Simulation summary

MgMn2(BO3)2 (R3) by r2SCAN+U → effective DOS N_v (T = 300 K) 5.4e+20 per cm³, energy offset ΔE to the next same-spin valence band 0.00 eV, E_VBM − E_VBM(opposite spin) 0.30 eV
NaEuAs2O7 (C2) by r²SCAN → effective DOS N_v (T = 300 K) 2.8e+20 per cm³, energy offset ΔE to the next same-spin valence band 0.07 eV, E_VBM − E_VBM(opposite spin) 0.66 eV
K3WBr2Cl6 (C2/m) by r2SCAN+U+rVV10 → effective DOS N_v (T = 300 K) 2.1e+20 per cm³, energy offset ΔE to the next same-spin valence band 0.00 eV, E_VBM − E_VBM(opposite spin) 0.01 eV
Sr2EuCu2GaO7 (Ima2) by r²SCAN → effective DOS N_v (T = 300 K) 8.9e+19 per cm³, energy offset ΔE to the next same-spin valence band 0.00 eV, E_VBM − E_VBM(opposite spin) 0.01 eV
MgMoF5 (P21/c) by r2SCAN+U → effective DOS N_v (T = 300 K) 1e+21 per cm³, energy offset ΔE to the next same-spin valence band 0.00 eV, E_VBM − E_VBM(opposite spin) 2.90 eV
RbPuTeBr2 (Cmcm) by r2SCAN+rVV10 → effective DOS N_v (T = 300 K) 3.9e+19 per cm³, energy offset ΔE to the next same-spin valence band 0.00 eV, E_VBM − E_VBM(opposite spin) 1.07 eV
USe2O7 (P-1) by r2SCAN+rVV10 → effective DOS N_v (T = 300 K) 8.2e+19 per cm³, E(VB) − E(VB−1) 0.06 eV
KTlNiCl6 (P-31c) by r2SCAN+U+rVV10 → effective DOS N_v (T = 300 K) 6.5e+20 per cm³, energy offset ΔE to the next same-spin valence band 0.00 eV, E_VBM − E_VBM(opposite spin) 0.22 eV